Crystal  Method  Shortest distance across [Å]  Interface dipole [eV]
Pm-3m CoAl(110) on P21/c Pb2O3(100)  r²SCAN+rVV10  1.82  0.152